K$_{5}$CdP (space group #187) | r2SCAN | phonon-limited resistivity at 300 K along the best direction 6.43 μΩ cm | ratio of the highest to the lowest resistivity by direction 19.32 | phonon-limited resistivity at 77 K by Ziman's formula in r2SCAN 2.07 μΩ cm | rise of the phonon-limited resistivity with temperature at 300 K in r2SCAN 0.34 % per K | Drude lifetime of the electrons at 300 K in r2SCAN 53.8 fs | plasma energy in r2SCAN 3.11 eV